First-principles data

1. Hf2Ge (I4/mcm), Ti substituting for Hf, 1 in 16: rev-vdW-DF2 D(E) averaged from about 0.4 eV below to about 0.4 eV above E<sub>F</sub> 0.432 states/eV per atom
2. Ba<sub>7</sub>Bi<sub>3</sub>O<sub>2</sub> (I4/mmm, #139), neutral O vacancy defect, 24-atom cell: HSE06 hybrid DFT D(E) averaged from about 0.4 eV below to about 0.4 eV above E<sub>F</sub> 0.539 states/eV per atom